reaction AlH3(N(CH3)3)* → AlH3* + N(CH3)3* on Al-terminated θ-CuAl2(001) precovered with 21.9 Cu per nm², surface cell area 1.46 nm²
functional: rev-vdW-DF2
remark: the layer has a lower arrangement that the search missed; the barrier may be far too high, as the path may not begin at the reactant's lowest pose; the surface itself rearranges; counts from the reactant's rearranged layer; the top may be too high, as its layer is in a higher form than the reactant's; the layer is metastable
Al-N distance in the transition state (breaking bond): 3.63 Å
magnitude of the transition state's imaginary frequency (rigid slab): 44 cm-1
net Bader charge on the adsorbate in the transition state: 0.30 e
zero-point correction to the forward barrier: -0.09 eV

the gas-phase ligand exchange SnCl2 + Zn(C2H5)2 → Sn(C2H5)Cl + Zn(C2H5)Cl
functional: collision-limit rate theory on r2SCAN-D4//ωB97X-D3(BJ)
remark: not checked against measurements; no saddle was found, and the real rate may be far lower
log10 of an upper bound on the rate constant in cm³ molecule⁻¹ s⁻¹ (100 °C, high-pressure limit): -9.7
log10 of an upper bound on the rate constant in cm³ molecule⁻¹ s⁻¹ (200 °C, high-pressure limit): -9.6
log10 of an upper bound on the rate constant in cm³ molecule⁻¹ s⁻¹ (300 °C, high-pressure limit): -9.6
log10 of an upper bound on the rate constant in cm³ molecule⁻¹ s⁻¹ (400 °C, high-pressure limit): -9.6

amorphous Ga2O3, Ga atom (bonded to 5 O; to 4 O without the defect; 2.76 Å from the defect) at interstitial H (charge -1; as a hydroxyl; nearest metals Ga at 2.6 Å, Ga at 2.6 Å, Ga at 2.8 Å, Ga at 2.8 Å and Ga at 2.9 Å)
functional: LAK on r2SCAN geometries
remark: such values missed their lab check; a learned potential made the glass; metals trap two of the electrons, and in HSE06 such forms are almost never as stable as charge +1; the sign means little, as η is near 1
quadrupole coupling C_Q of ⁷¹Ga: 18.5 MHz

AlAs (F-43m), slip by 1/2[1-10] on (111), in the shuffle set, with 2×10²⁰ free electrons per cm³
functional: LDA on r2SCAN geometries
remark: not checked against measurements
unstable stacking fault energy (also relaxed sideways): 906 mJ/m²

freestanding (001)-oriented brookite (Pbca) TiO2 film 6 cation layers thick, top and bottom surfaces each with 1 H2O added per 50 Å², Miller indices of the 9.2 × 5.4 × 5.1 Å cell
functional: r2SCAN+rVV10
remark: not checked against measurements; sensitive to the arrangement of H; the k-mesh can miss a band edge
electron affinity (from the bulk band edge, mean of both faces): 4.85 eV

polar orthorhombic (Pca21) Hf0.5Zr0.5O2 with Al on 3.12% of the cation sites, Y on 3.12% of the cation sites and compensating vacancies on 1.56% of the O sites, stress-free, one quasi-random Hf15Zr15AlYO63 cell, uniform polarization reversal with the polar and spacer layers swapping roles
functional: DFT-r2SCAN
remark: not checked against measurements
energy of the reversed state relative to the start, with the dopants left in place: 21.8 meV per formula unit
spontaneous polarization (half the charge switched along c): 44.0 μC/cm²

P21/c monoclinic phase of ZrO2 with Ti dopants occupying 3.12% of cation sites, stress-free, Zr31TiO64 SQS supercell, one configuration
functional: r2SCAN+rVV10
remark: not checked against measurements
shortest edge of the pseudocubic cell: 5.118 Å
middle edge of the pseudocubic cell: 5.221 Å
longest edge of the pseudocubic cell: 5.285 Å

Ru(0001) (clean surface), tricarbonyl(trimethylenemethane)ruthenium adsorbed on a full inhibitor layer of butanethiol (bound by BuSH → C4H9S* + ½ H2; 5.7 per nm²), less one molecule per cell,, 1.57 nm² supercell
functional: r2SCAN+rVV10
remark: the adsorbed precursor has a lower state, perhaps behind a barrier
shortest distance from the molecule's H to an inhibitor's H: 2.17 Å
height of the precursor's Ru above the undisturbed layer's top heavy atom: 2.1 Å
net Bader charge of the adsorbed molecule: -0.01 e

reaction CH3CHCHC* → CH2CHCHC* + H* on Si-terminated ZrSi2(021) (axes c < a < b)
functional: RPBE//rev-vdW-DF2
activation barrier from the adsorbed reactant: 1.37 eV

isolated neutral Mo–In atom pair, lowest electronic state identified
functional: scalar-relativistic r2SCAN
highest occupied orbital energy (0.35 Å apart): -3.92 eV
highest occupied orbital energy (0.4 Å apart): -4.13 eV
highest occupied orbital energy (0.45 Å apart): -3.98 eV
highest occupied orbital energy (0.5 Å apart): -4.09 eV
highest occupied orbital energy (0.6 Å apart): -4.21 eV
highest occupied orbital energy (0.7 Å apart): -3.88 eV

CH3C(O)NCH* + O* → CH3C(O)NC* + OH* step on the (0001) surface of Co
functional: rev-vdW-DF2
remark: a lower path, on which other bonds change too, may exist
C-H distance in the transition state (breaking bond): 1.44 Å
H-O distance in the transition state (forming bond): 1.27 Å
magnitude of the transition state's imaginary frequency (rigid slab): 1644 cm-1
net Bader charge on the adsorbate in the transition state: -1.55 e
zero-point correction to the forward barrier: -0.16 eV

cubic InP (indium monophosphide) (#216), Sb_In at the (111) intrinsic stacking fault, charge state 0
functional: r2SCAN (VASP)
remark: not checked against measurements
segregation energy (on the site nearest the fault plane, negative if bound): -0.103 eV
change in the fault energy per 1% of sites (of the In sites, estimated for a dilute random solution): -1.8 mJ/m²

monoclinic InGaZnO4 (indium gallium zinc oxide) (#10), F-H pair (F_i–H_i), cation-ordered structure, total magnetic moment 2 μB for q = +2 and 1 μB for q = +1
functional: HISS
remark: the same atoms are lower as another defect; such values missed their lab check
effective phonon energy (charge +2, along the +2/+1 configuration coordinate): 31 meV
relaxation energy (charge +1, from the geometry of charge +2): 1.38 eV
Huang Rhys factor (charge +1, from the geometry of charge +2): 39
effective phonon energy (charge +1, along the +2/+1 configuration coordinate): 31 meV
emission width at 0 K (electron capture at charge +2): 0.53 eV

gaseous Sn(NH2)2, name: diamidotin
functional: ωB97M-V//ωB97X-D3(BJ)
change in the cation's energy on relaxing from the neutral's geometry: -0.42 eV

AsH3 on clean α-Al2O3(0001), intact molecule, surface coverage 0.73 nm^-2
functional: HSE06-D3//r2SCAN+rVV10
remark: not checked against measurements
adsorption energy (negative if bound): -0.95 eV

oxygen vacancy near the interface of (1-100)-oriented GaN with SiO2, interface 2, depth 3.5 Å into a-SiO2, 2 silicon neighbors
functional: HISS
remark: one site in one model; a metastable level in HSE06; the same calculation in HSE06 missed its lab check
transition level above valence band of GaN (+2/+1): 3.01 eV
transition level above valence band of GaN (+1/0): 2.13 eV

an isolated pair of neutral Si and As atoms, lowest electronic state found, positive if the As end is positive
functional: scalar-relativistic r2SCAN
dipole moment (0.5 Å apart): -0.67 D
dipole moment (0.6 Å apart): -1.01 D
dipole moment (0.7 Å apart): 0.99 D
dipole moment (0.8 Å apart): 0.71 D
dipole moment (0.9 Å apart): 0.44 D
dipole moment (1 Å apart): 0.21 D

gas-phase reaction SiH3(OMe) → SiH4 + HCHO
functional: r2SCAN-D4//PBE0-D3(BJ)
remark: not checked against measurements
reaction enthalpy at 298 K: 173.1 kJ/mol

orthorhombic Cu4Lu3Si4 (#71), r2SCAN-relaxed structure, a < b < c
functional: DFT-r2SCAN
ballistic conductance per area (across the (111) plane): 0.316 ×10¹⁵ S/m²

Ga/V co-substituted Hf0.5Zr0.5O2 (monoclinic, P21/c) with cation fractions of 9.38% and 9.38%, respectively, stress-free, Hf13Zr13Ga3V3O64 SQS supercell, one configuration
functional: DFT-r2SCAN
remark: not checked against measurements
mean optical permittivity: 4.91

[Ti(OH)4(H2O)2](aq) ⇌ [TiO(OH)3]⁻(aq) + 2 H2O + H⁺(aq)
functional: ωB97M-V/SMD//B3LYP-D4 with 12 explicit outer waters
remark: this method missed its lab check; the method's mean absolute error on like measurements is 1.6 log units
pKa at 25 °C: 5.5
standard Gibbs energy of reaction at 25 °C: 31.1 kJ/mol

gas-phase reaction ZrCl4 + CH3OH → Zr(CH3O)Cl3 + HCl
functional: ωB97M-V//ωB97X-D3(BJ)
remark: this method missed its lab check on activation energies
activation enthalpy at 298 K (from separated reactants, singlet path): -1.8 kJ/mol

TiSi2(001) (Strukturbericht C54, clean surface), surface Si atom (bonded to Si and 3 Ti, and to O and N of the adsorbate; 0.1 Å below the adsorbate-free surface's top heavy atom) beside reacted NO (split into N (on Si and Ti) and O (on Si and Ti)), adsorbate coverage of 0.64 per nm²
functional: r2SCAN+rVV10
remark: the thin slab distorts; the surface is metastable, as it has a lower form; other products may be lower
bond length Si-Si: 2.44 Å
shortest bond length Si-Ti: 2.49 Å
longest bond length Si-Ti: 2.69 Å
bond length Si-O (to the adsorbate): 1.73 Å
bond length Si-N (to the adsorbate): 1.73 Å

a-SiO2 slab with 4.1 surface OH per nm², bis(cyclopentadienyl)cobalt adsorbed on a full inhibitor layer of (dimethylamino)trimethylsilane (bound by SiMe3(NMe2) + H* → SiC3H9* + C2H7N; 2.8 per nm²), 1.45 nm² supercell
functional: HSE06-D3(BJ)//r2SCAN+rVV10
remark: not checked against measurements; one patch of a glass that a learned potential made; the slab has a lower form
molecular adsorption energy (negative if bound): -0.53 eV